Computed values

According to r²SCAN, Mg3Pb2HgS6 (P3m1) (on the lattice of Mg3Cd2HgS6) has a calculated E_gap of 1.08 eV.
According to r²SCAN, lithium zinc orthophosphate (I4̄) has a directionally averaged hole effective mass (harmonic mean) of 2.794 m0.
According to PET-OMat-S (machine-learned potential), MgCd₃STe₃ (Amm2) has a Voigt–Reuss–Hill shear modulus of 13.32 GPa, a VRH-averaged elastic modulus E of 35.82 GPa, a Poisson's ratio ν_H in the Hill approximation of 0.345, a v_L (polycrystal) of 3.401 km s⁻¹, a transverse sound velocity v_t of the polycrystalline aggregate of 1.655 km s⁻¹ and an elastic Debye temperature θ_D of 172.3 K.
At the PBEsol+D3(BJ) level, Ag2HgGeTe4 (I-42m) shows an average volume per atom of 30.0 Å³ per atom.
According to r²SCAN, 27R-carborundum (biaxially strained by -0.8% in the (0001) plane) has a strain along the (0001) plane normal of 0.145 %.
According to r²SCAN, BaTiAs₂ (P6₃/mmc) (+3.6% biaxial strain parallel to (0001), zero out-of-plane strain) (remark: without LO-TO splitting) has a highest phonon wavenumber at q = 0 (without LO–TO splitting) of 231 cm⁻¹.
According to PET-OMAD-S (machine-learned potential), NaZnSeH (R3̄m) has a min. optical phonon freq. at Γ (imag. as negative) of 45.69 cm⁻¹.
According to HSE, RbNa₂P (R3̄m) has an average volume per atom of 29.7 Å³ per atom.
According to GGA-PBEsol, LaPtSn (P6̄m2) (biaxially strained by -2.4% in the (112̄0) plane) has a calculated E_gap of 0.00 eV.
At the PET-OMat-S (machine-learned potential) level, Cu₄SnPbS₆ (Cm) shows a min. optical phonon freq. at Γ (imag. as negative) of 44.20 cm⁻¹.
At the r²SCAN level, Ga3Al2N5 (I-4m2) shows an a of 3.150 Å, a c of 22.21 Å, a ρ_calc of 5.023 g/cm^3, a ⟨d_NN⟩ of 1.920 Å, a smallest first-neighbour distance of gallium of 1.944 Å and a longest Ga bond length in the first coordination shell of 1.951 Å.
At the vdW-DF3-opt1 level, Ta₂Nb₂CN (P3m1) (biaxially strained by +2% in the (112̄0) plane) shows a density of states within about 0.2 eV of the Fermi energy of 0.396 states/eV per atom, an E(ε) − E(0) of 15.81 meV atom⁻¹ and a half-trace of the in-plane stress tensor (compression negative) of 9.432 GPa.